Relaxed structures from a DFT study of an O vacancy near the interface of orthorhombic HfO2(100) on amorphous Al2O3

They can include metastable forms and reference structures, such as a clean host or a free molecule. Learned potentials proposed many of the starting structures, and made any amorphous part.

A reaction's end (Al54H2Hf50O180), relaxed in r2SCAN:
286
Lattice="11.2608 0 0 0.0512 11.2991 0 0 0 24.4026" pbc="T T T"
O 7.086 3.937 0.018
O 6.163 1.585 0.08
O 3.612 8.149 0.113
O 7.495 8.668 0.124
O 4.492 10.735 0.096
O 1.382 3.397 0.156
O 4.667 4.463 0.224
O 8.582 6.094 0.156
O 10.054 10.047 0.376
O 8.971 2.179 0.53
O 11.083 6.452 0.527
O 1.814 10.953 0.543
Hf 6.4 11.058 0.93
Hf 4.123 6.365 1.048
Hf 1.889 1.657 1.124
Hf 8.818 4.234 1.132
Hf 11.053 8.323 1.216
Hf 1.062 5.059 1.411
Hf 5.51 3.026 1.451
Hf 7.513 7.185 1.501
Hf 3.243 9.693 1.455
Hf 9.838 0.614 1.551
O 3.754 1.795 1.816
O 8.14 10.887 1.969
O 10.587 4.03 2.078
O 1.535 8.547 2.067
O 5.891 6.131 2.216
O 9.414 7.895 2.405
O 0.425 1.139 2.495
O 7.285 3.398 2.544
O 2.795 5.619 2.518
O 5.084 10.171 2.461
O 6.04 1.197 2.674
O 3.851 7.954 2.713
O 1.618 3.375 2.761
O 8.327 5.638 2.779
O 10.546 10.214 2.841
O 0.387 6.352 3.123
O 7.076 8.493 3.119
O 2.648 10.866 3.144
O 9.363 1.739 3.237
O 4.865 3.906 3.23
Hf 4.322 0.638 3.699
Hf 8.767 9.622 3.682
Hf 11.093 2.884 3.763
Hf 6.56 5.106 3.844
Hf 2.103 7.399 3.767
Hf 7.515 1.828 4.062
Hf 3.048 4.066 4.099
Hf 9.834 6.34 4.058
Hf 5.296 8.621 4.074
Hf 0.799 10.853 4.093
O 3.137 1.996 4.619
O 0.925 8.809 4.642
O 7.664 11.053 4.618
O 9.936 4.302 4.663
O 5.404 6.568 4.687
O 0.122 1.289 5.123
O 2.382 5.812 5.114
O 9.155 8.077 5.066
O 4.647 10.364 5.104
O 6.884 3.529 5.176
O 5.749 1.297 5.337
O 3.518 8.093 5.349
O 1.275 3.538 5.376
O 8.034 5.81 5.357
O 10.297 10.334 5.403
O 8.758 2.018 5.838
O 4.284 4.274 5.846
O 11.04 6.545 5.813
O 6.55 8.821 5.813
O 2.038 11.046 5.846
Hf 1.91 1.786 6.382
Hf 8.676 4.072 6.389
Hf 4.178 6.342 6.378
Hf 10.932 8.599 6.368
Hf 6.451 10.863 6.361
Hf 9.912 0.613 6.707
Hf 5.443 2.857 6.726
Hf 0.933 5.123 6.702
Hf 7.7 7.392 6.693
Hf 3.22 9.657 6.719
O 6.018 6.219 7.238
O 3.732 1.691 7.28
O 10.495 3.961 7.291
O 1.495 8.532 7.272
O 8.25 10.764 7.284
O 0.434 1.111 7.729
O 2.705 5.637 7.692
O 9.465 7.922 7.725
O 7.213 3.4 7.765
O 5.012 10.166 7.774
O 6.095 1.138 8.002
O 1.568 3.369 8.016
O 8.379 5.643 7.964
O 3.858 7.917 7.958
O 10.583 10.156 8.002
O 0.355 6.254 8.437
O 9.335 1.742 8.489
O 4.858 3.946 8.48
O 7.119 8.475 8.457
O 2.658 10.737 8.502
Hf 4.339 0.572 9.019
Hf 11.025 2.857 9.02
Hf 6.552 5.138 8.986
Hf 2.084 7.362 8.969
Hf 8.785 9.683 9.033
Hf 3.048 3.992 9.332
Hf 9.814 6.364 9.309
Hf 0.791 10.779 9.284
Hf 7.525 1.853 9.401
Hf 5.317 8.559 9.372
O 5.286 6.504 9.784
O 3.118 1.936 9.894
O 0.889 8.754 9.885
O 7.656 11.117 9.946
O 9.972 4.338 9.977
O 2.372 5.717 10.205
O 0.122 1.206 10.296
O 6.893 3.585 10.373
O 9.211 8.093 10.352
O 7.976 5.862 10.518
O 4.668 10.314 10.47
O 3.448 8.048 10.624
O 10.252 10.384 10.618
O 5.667 1.335 10.68
O 1.252 3.465 10.691
O 6.653 8.846 11.016
O 8.777 2.058 11.158
O 4.257 4.217 11.181
O 11.02 6.595 11.153
O 2.002 10.883 11.19
Hf 1.835 1.571 11.496
Hf 8.542 4.182 11.646
Hf 4.019 6.258 11.564
Hf 10.972 8.693 11.606
Hf 6.457 10.838 11.691
Hf 0.75 5.039 11.87
Hf 7.794 7.405 11.887
Hf 9.919 0.655 12.089
Hf 3.324 9.546 12.09
Hf 5.322 2.777 12.158
O 5.838 6.657 12.286
O 10.345 4.106 12.635
O 8.346 10.636 12.629
O 3.388 1.964 12.703
O 2.299 5.937 12.691
O 1.393 8.544 12.803
O 0.356 1.615 12.902
O 7.062 3.465 12.962
O 9.573 8.072 13.005
O 8.283 5.78 13.126
O 5.126 9.89 13.121
O 6.185 0.988 13.183
O 10.83 10.32 13.245
O 3.784 7.698 13.357
H 7.073 8.225 13.488
O 1.327 3.873 13.825
Al 5.554 7.634 13.812
O 9.35 1.951 13.873
Al 10.888 2.961 13.916
O 2.792 10.399 13.883
O 4.413 3.808 14.033
Al 2.063 7.14 14.03
Al 9.088 9.694 14.05
Al 2.874 2.934 14.104
Al 7.84 2.703 14.333
Al 1.109 9.833 14.266
O 0.262 6.398 14.45
Al 10.001 7.393 14.737
Al 6.484 0.333 14.797
Al 7.68 5.683 14.778
O 5.928 6.055 14.784
H 8.367 8.383 14.81
Al 4.227 9.933 14.925
Al 4.469 5.119 15.168
O 8.007 10.679 15.222
O 2.756 5.757 15.306
O 1.746 8.37 15.298
O 8.036 4.091 15.419
Al 0.942 4.974 15.362
O 5.381 8.52 15.363
O 10.449 9.034 15.386
O 6.915 1.849 15.51
O 2.394 2.234 15.548
O 10.766 3.852 15.549
O 0.871 11.008 15.67
O 5.139 11.258 15.742
O 8.972 6.417 15.823
Al 1.738 1 16.482
O 3.324 9.898 16.497
Al 9.346 4.037 16.63
Al 11.143 9.983 16.689
O 4.469 4.832 16.913
Al 6.191 8.133 16.906
Al 2.322 8.592 16.948
Al 8.283 10.294 16.927
Al 7.329 1.998 17.185
O 9.08 2.35 17.228
O 1.179 5.202 17.199
O 7.925 8.617 17.295
O 6.667 6.444 17.385
Al 4.41 10.967 17.433
Al 2.941 5.6 17.452
O 9.874 10.876 17.489
O 7.349 0.3 17.747
O 0.547 1.452 17.733
Al 8.575 6.856 17.697
O 2.865 0.676 17.81
O 3.168 7.313 17.754
Al 5.953 4.851 17.892
O 0.865 9.144 17.871
O 5.403 9.363 17.863
O 6.456 3.2 17.976
O 8.962 5.044 18.034
Al 10.141 1.265 18.136
O 10.344 7.128 18.268
Al 0.259 5.816 18.595
O 5.093 0.25 18.976
Al 1.712 1.087 19.149
O 3.137 5.298 19.27
Al 0.114 8.296 19.318
Al 6.926 0.071 19.456
O 1.27 6.947 19.493
Al 5.014 9.198 19.546
O 10.148 2.067 19.746
O 5.864 4.956 19.652
O 7.98 6.814 19.703
Al 3.103 7.2 19.737
O 1.687 2.822 19.75
O 10.839 4.702 19.78
O 3.24 9.171 19.793
O 4.999 7.466 19.857
Al 9.03 5.105 19.96
O 0.581 11.156 19.959
O 8.711 0.128 20.115
O 9.843 8.874 20.131
Al 3.061 3.857 20.232
O 4.455 2.819 20.266
O 8.11 3.668 20.328
Al 6.315 6.462 20.333
O 6.422 9.946 20.336
Al 4.506 1.071 20.413
O 6.767 1.605 20.35
Al 0.086 3.155 20.396
Al 6.264 3.369 20.393
O 2.819 0.543 20.483
Al 8.561 1.933 20.644
Al 10.249 10.566 20.648
Al 2.094 10.207 20.722
O 0.874 8.902 20.973
Al 8.9 7.685 21.126
O 9.295 5.977 21.558
O 3.067 7.136 21.792
O 2.528 4.272 21.924
O 5.032 0.305 21.956
O 7.742 8.7 22.037
O 0.206 2.731 22.107
O 6.43 6.244 22.066
Al 6.345 10.25 22.084
O 6.164 3.519 22.229
O 8.687 2.048 22.414
O 0.482 6.327 22.433
Al 0.302 8.086 22.407
O 2.798 10.07 22.404
O 10.307 10.544 22.401
Al 2.143 5.878 22.627
O 5.302 8.87 22.554
Al 3.605 8.522 22.787
Al 1.786 2.965 22.893
O 9.851 7.968 22.899
Al 3.666 0.151 23.083
Al 6.585 7.756 23.107
Al 7.196 2.484 23.32
Al 10.028 5.987 23.285
O 2.73 1.594 23.391
Al 10.138 2.461 23.421
Al 6.018 4.968 23.372
Al 8.836 9.562 23.395
O 7.425 10.845 23.392
O 10.005 4.214 23.773
O 0.839 8.904 23.835
Al 0.286 10.651 23.803
O 11.124 1.107 24.229
O 5.88 6.661 24.311
O 2.417 5.82 24.359

A reaction's end (Al54Hf50O180), relaxed in r2SCAN:
284
Lattice="11.2608 0 0 0.0512 11.2991 0 0 0 24.4026" pbc="T T T"
O 7.09 3.951 0.031
O 6.177 1.586 0.091
O 3.61 8.156 0.109
O 7.465 8.696 0.129
O 4.497 10.735 0.093
O 1.39 3.41 0.162
O 4.669 4.468 0.233
O 8.587 6.108 0.158
O 10.051 10.057 0.367
O 8.956 2.179 0.5
O 11.089 6.464 0.53
O 1.823 10.959 0.533
Hf 6.409 11.053 0.936
Hf 1.903 1.667 1.125
Hf 8.827 4.244 1.136
Hf 4.13 6.372 1.052
Hf 11.061 8.338 1.213
Hf 1.07 5.069 1.416
Hf 9.845 0.625 1.546
Hf 5.521 3.029 1.458
Hf 7.52 7.198 1.501
Hf 3.252 9.698 1.461
O 3.767 1.799 1.818
O 8.153 10.897 1.968
O 10.601 4.024 2.071
O 1.546 8.546 2.065
O 5.907 6.14 2.22
O 9.43 7.903 2.402
O 0.438 1.143 2.487
O 7.303 3.401 2.546
O 2.81 5.622 2.518
O 5.099 10.171 2.459
O 6.054 1.2 2.683
O 3.866 7.959 2.716
O 1.635 3.381 2.766
O 8.345 5.646 2.779
O 10.564 10.22 2.832
O 0.406 6.346 3.131
O 7.097 8.501 3.124
O 2.665 10.87 3.144
O 9.38 1.747 3.228
O 4.885 3.913 3.235
Hf 4.344 0.634 3.71
Hf 8.793 9.623 3.688
Hf 11.116 2.883 3.765
Hf 6.584 5.106 3.847
Hf 2.124 7.397 3.774
Hf 7.535 1.829 4.068
Hf 3.069 4.067 4.107
Hf 9.855 6.338 4.067
Hf 5.32 8.617 4.083
Hf 0.818 10.852 4.094
O 3.164 1.997 4.622
O 0.95 8.807 4.645
O 7.694 11.055 4.622
O 9.963 4.303 4.661
O 5.429 6.567 4.693
O 0.152 1.287 5.118
O 2.409 5.812 5.121
O 9.185 8.078 5.072
O 4.676 10.361 5.108
O 6.912 3.529 5.178
O 5.777 1.294 5.345
O 1.303 3.536 5.385
O 8.062 5.806 5.359
O 3.545 8.089 5.358
O 10.325 10.33 5.401
O 8.792 2.015 5.835
O 11.067 6.54 5.825
O 6.582 8.816 5.817
O 2.071 11.04 5.845
O 4.311 4.272 5.853
Hf 1.945 1.783 6.388
Hf 8.712 4.069 6.396
Hf 4.212 6.337 6.39
Hf 10.966 8.597 6.378
Hf 6.487 10.86 6.371
Hf 9.944 0.61 6.711
Hf 5.477 2.857 6.736
Hf 0.963 5.119 6.718
Hf 7.737 7.388 6.701
Hf 3.253 9.654 6.73
O 6.053 6.216 7.248
O 3.768 1.683 7.286
O 10.534 3.949 7.294
O 1.528 8.528 7.286
O 8.287 10.757 7.293
O 0.471 1.105 7.723
O 2.739 5.635 7.705
O 9.506 7.917 7.742
O 7.251 3.394 7.761
O 5.051 10.158 7.781
O 6.133 1.132 8.004
O 1.614 3.365 8.029
O 8.425 5.638 7.963
O 3.896 7.909 7.971
O 10.625 10.149 7.998
O 9.38 1.734 8.486
O 4.896 3.945 8.49
O 0.395 6.244 8.46
O 7.163 8.46 8.456
O 2.699 10.738 8.502
Hf 4.38 0.57 9.024
Hf 11.072 2.84 9.029
Hf 6.604 5.128 8.994
Hf 2.124 7.352 8.987
Hf 8.833 9.67 9.047
Hf 9.849 6.354 9.334
Hf 0.832 10.765 9.287
Hf 7.578 1.836 9.41
Hf 3.091 3.996 9.352
Hf 5.373 8.539 9.38
O 5.347 6.492 9.814
O 3.182 1.947 9.912
O 0.929 8.75 9.911
O 7.687 11.105 9.948
O 10.017 4.322 9.98
O 2.431 5.721 10.231
O 0.191 1.187 10.288
O 6.955 3.567 10.362
O 9.264 8.083 10.385
O 8.022 5.847 10.513
O 4.726 10.299 10.485
O 3.512 8.03 10.63
O 10.259 10.38 10.596
O 5.713 1.328 10.671
O 1.299 3.462 10.701
O 6.735 8.848 10.999
O 8.837 2.013 11.164
O 4.327 4.231 11.21
O 11.051 6.574 11.195
O 2.1 10.875 11.174
Hf 1.876 1.552 11.497
Hf 8.594 4.144 11.632
Hf 4.09 6.263 11.608
Hf 11.008 8.705 11.625
Hf 6.499 10.818 11.672
Hf 0.799 5.025 11.895
Hf 7.845 7.387 11.929
Hf 3.386 9.511 12.082
Hf 9.97 0.595 12.16
Hf 5.338 2.742 12.168
O 5.907 6.779 12.322
O 10.396 4.075 12.645
O 3.412 1.962 12.719
O 2.37 5.897 12.714
O 8.382 10.63 12.674
O 1.501 8.488 12.751
O 0.41 1.614 12.913
O 7.097 3.394 12.954
O 8.309 5.7 13.082
O 9.58 8.055 13.098
O 11.086 10.3 13.053
O 6.092 0.937 13.164
O 5.216 9.781 13.162
O 3.834 7.692 13.397
Al 5.689 7.797 13.841
O 9.402 1.917 13.905
Al 10.935 2.939 13.932
O 1.366 3.862 13.868
O 2.863 10.408 13.866
Al 2.116 7.142 14.012
Al 8.476 9.385 14.021
Al 2.891 2.884 14.147
O 4.414 3.783 14.099
Al 1.192 9.885 14.155
Al 7.903 2.702 14.34
O 0.304 6.339 14.417
Al 7.667 5.694 14.725
Al 10.134 7.336 14.708
Al 6.343 0.344 14.793
O 5.929 6.064 14.777
Al 4.205 9.914 14.971
Al 4.468 5.156 15.164
O 7.683 10.478 15.223
O 2.753 5.805 15.327
O 1.568 8.395 15.254
O 8.084 4.105 15.409
Al 0.967 4.941 15.371
O 5.31 8.514 15.44
O 9.972 9.019 15.359
O 6.96 1.807 15.47
O 2.32 2.122 15.529
O 10.78 3.829 15.574
O 0.763 10.95 15.591
O 8.884 6.579 15.712
O 4.963 0.015 15.766
Al 1.624 0.919 16.48
O 3.231 9.893 16.487
Al 10.954 9.929 16.535
Al 9.356 3.946 16.658
O 4.427 4.858 16.918
Al 2.193 8.611 16.914
Al 8.165 10.256 16.91
Al 6.097 8.108 16.972
Al 7.286 1.978 17.164
O 1.158 5.224 17.194
O 9.031 2.301 17.289
O 7.827 8.589 17.309
Al 2.914 5.647 17.439
O 6.622 6.423 17.41
O 9.759 10.854 17.401
Al 4.317 10.968 17.454
Al 8.528 6.857 17.637
O 7.239 0.283 17.71
O 0.44 1.389 17.731
O 3.093 7.367 17.734
O 2.77 0.648 17.821
O 0.712 9.16 17.775
O 6.403 3.191 17.917
Al 5.906 4.835 17.892
O 5.326 9.39 17.883
O 8.969 5.058 17.973
Al 10.043 1.162 18.239
O 10.286 7.149 18.224
Al 0.214 5.851 18.567
O 5.019 0.264 19.002
Al 1.627 1.11 19.137
O 3.098 5.349 19.267
Al 11.297 8.334 19.269
Al 6.871 0.11 19.428
O 1.212 7.005 19.457
Al 4.983 9.234 19.574
O 1.666 2.866 19.707
O 5.813 4.941 19.656
O 7.949 6.795 19.705
Al 3.051 7.242 19.723
O 10.158 2.143 19.769
O 10.813 4.76 19.778
O 4.971 7.489 19.841
O 3.202 9.2 19.807
O 8.768 0.203 19.931
Al 9.002 5.14 19.945
O 0.518 11.162 19.937
O 9.777 8.888 20.116
Al 3.044 3.89 20.211
O 6.781 1.62 20.346
O 4.427 2.83 20.286
O 8.073 3.709 20.3
Al 6.272 6.457 20.32
O 6.426 9.98 20.332
Al 4.414 1.083 20.426
Al 0.089 3.223 20.4
Al 6.236 3.373 20.432
O 2.729 0.58 20.495
Al 8.565 1.994 20.614
Al 10.214 10.566 20.638
Al 2.043 10.23 20.723
O 0.811 8.934 20.955
Al 8.864 7.685 21.128
O 9.27 5.984 21.566
O 3.021 7.17 21.78
O 4.985 0.312 21.944
O 2.524 4.295 21.913
O 7.711 8.698 22.039
O 0.223 2.768 22.106
O 6.379 6.248 22.059
Al 6.311 10.272 22.082
O 6.175 3.509 22.253
O 8.699 2.065 22.386
O 0.466 6.332 22.428
Al 0.282 8.089 22.389
O 2.762 10.089 22.403
O 10.252 10.568 22.389
O 5.269 8.883 22.531
Al 2.13 5.895 22.627
Al 3.571 8.541 22.786
Al 1.798 2.989 22.898
O 9.833 7.982 22.889
Al 3.641 0.155 23.102
Al 6.55 7.767 23.1
Al 10.018 5.996 23.284
O 2.737 1.615 23.397
Al 7.235 2.483 23.352
Al 10.148 2.473 23.403
Al 6.015 4.967 23.38
Al 8.816 9.572 23.39
O 7.411 10.862 23.37
O 10.002 4.223 23.771
O 0.826 8.915 23.813
Al 0.273 10.662 23.789
O 11.126 1.116 24.214
O 5.886 6.668 24.316
O 2.421 5.832 24.355
